DFT results

Within rev-vdW-DF2, the dissociation of adsorbed CH₃N(CH)CH₃ into adsorbed CH₃N(C)CH₃ and H on Rh(111) is found to have a C-H distance in the transition state (breaking bond) of 1.34 Å, a magnitude of the transition state's imaginary frequency (rigid slab) of 247 cm-1, a net Bader charge on the adsorbate in the transition state of -0.07 e and a zero-point correction to the forward barrier of -0.13 eV.

Within PBEsol on HSE06 geometries, Cr on Al's site in α-Al2O3 [R-3c] (charge 0, spin 3/2, about C3 symmetry, nucleus: Al with 6 O at 1.85 to 1.98 Å, 3.53 Å from the atom with the most spin, mean of 3 alike) is found to have a quadrupole coupling eQVzz/h of ²⁷Al of 2.12 MHz and a net spin on the atom (in its Voronoi cell) of 0.003 electrons.

Within r2SCAN, a substitutional nitrogen impurity (N_O) in amorphous In-Ga-Zn-O of composition In:Ga:Zn = 3:1:2 (at an O site originally bonded to Zn at 1.93 Å, Zn at 1.94 Å, In at 2.05 Å) (remark: a learned potential made the glass; not checked against measurements, and a related check on crystals missed; one site in one model) is found to have a transition level above valence band (+1/-1) of 0.68 eV.

Within PBE0-D3(BJ)//ωB97X-D3(BJ), the reaction WHF₂(g) + e⁻ → WF₂(g) + H⁻(g) (remark: not checked against measurements; a ground state's spin is unsure) is found to have a thermochemical threshold energy at 0 K of 2.14 eV.

Within HSE06 + a hydrogenic model with r²SCAN's band mass, Li on In's site in zinc-blende InAs [F-43m] (remark: spin-orbit coupling matters here, and is left out; this method missed its lab check) is found to have a transition level above valence band (0/-1) of 0.02 eV, a transition level below conduction band (0/-1) of 0.40 eV, a transition level above valence band (-1/-2) of 0.09 eV and a transition level below conduction band (-1/-2) of 0.33 eV.

oxygen adatom layer on the silicon-terminated (111) surface of TiSi₂ in the C54 structure (1.36 nm² cell) was studied in optB88-vdW//rev-vdW-DF2 (remark: not checked against measurements; the surface itself rearranges; may be far too high, as forms that rebuild the surface were set aside), where its mean formation energy per adsorbate (17.6 per nm², against O2(g)) equals -4.04 eV.

Within B2GP-PLYP-D3(BJ)//ωB97X-D3(BJ), gas-phase dissociative attachment (e + SiH₃(NC₄H₈) → NC₄H₈⁻ + SiH₃) (ligand: pyrrolidino) (remark: not checked against measurements) is found to have a thermochemical threshold energy at 0 K of 3.24 eV.

Within transition-state theory on RPBE//r²SCAN+rVV10, the reaction Cl* + H* → HCl(g) (recombinative desorption) with one atom from each of two neighbouring top atoms that aren't dimerised (SiH-Cl and SiH-H) on otherwise hydrogen-covered germanium (001)-(2×1) surface with a silicon top layer (2.56 nm² cell) (remark: r2SCAN+rVV10 missed its lab check on barriers; a lower path may exist) is found to have a log10 of the rate constant of crossing the barrier in s⁻¹ (300 °C) of -4.4, a log10 of the rate constant of crossing the barrier in s⁻¹ (400 °C) of -1.8 and a log10 of the rate constant of crossing the barrier in s⁻¹ (500 °C) of 0.1.

the SiF₃-OSi(OH)₃ + 2 HF reaction (aqueous, Si-O cleavage, SiO₂ cluster model) (3 further explicit waters, etchant at 1 mol/L, its parts already together, associative path) was studied in ωB97M-V/SMD//B3LYP-D4 (remark: this method missed its lab check), where its Gibbs energy barrier at 25 °C (largest rise from the reactants or any minimum reached first) equals 39.1 kJ/mol and its log10 of the Eyring rate per bond in s⁻¹ (25 °C, 1 mol/L of preassociated etchant) equals 5.9.

solid Cu(C7H10)(tfac) (C7H10 has SMILES C=C(C)C#CCC) (molecular crystal, space group P-1, 2 formula units per primitive cell) was studied in rev-vdW-DF2, where its density equals 1.621 g/cm³ and its lowest optical phonon wavenumber at Γ equals 13 cm-1.

Within B3LYP-D4/C-PCM, aqueous-phase Si–C scission by HF₂⁻ in the Si(CH₂SiH₃)(OH)₂-CH₂SiH₃ cluster model of SiC or SiCO (3 further explicit waters, etchant at 1 mol/L, associative path) (remark: this method missed its lab check) is found to have a Gibbs energy rise at 25 °C (between the two points that set ωB97M-V's barrier) of 170.2 kJ/mol.

gaseous TaF(OH)⁺ (triplet, cation of: fluoro(hydroxo)tantalum) was studied in ωB97M-V//ωB97X-D3(BJ) (remark: the singlet is spin-contaminated, so the true gap is probably about twice this), where its electronic energy of the singlet relative to the triplet equals 0.10 eV.

Within rev-vdW-DF2//r²SCAN+rVV10, the reaction Br(g) → Br(surface) on Br-adsorbed Ru(0001) (θ = 15.9 Br/nm², initially adsorbate-free surface) (0.76 nm² cell) (remark: r2SCAN+rVV10 missed its lab check; a rebuilt layer, which a real surface needn't reach) is found to have a mean reaction energy (from zero up to this coverage) of -2.33 eV.

Within r2SCAN, Liᵢ migration in cubic tungsten mononitride [No. 221] (remark: not checked against measurements) is found to have a migration barrier (in all three dimensions) of 7.10 eV and a solution energy at the highest saddle (against bulk Li) of 5.26 eV.

Within ωB97M-V//ωB97X-D3(BJ), gaseous RuS2⁻ (quartet, anion of: ruthenium disulfide) (remark: a ground state's spin is unsure) is found to have an electronic energy of the doublet relative to the quartet of 0.04 eV.

the reaction BHOC(CH3)(CHC(CH3)(O))* → acac* + BH* on Co(0001) (acac: acetylacetonate) was studied in r²SCAN+rVV10//rev-vdW-DF2 (remark: not checked against measurements), where its reaction energy (each species adsorbed separately) equals 0.51 eV.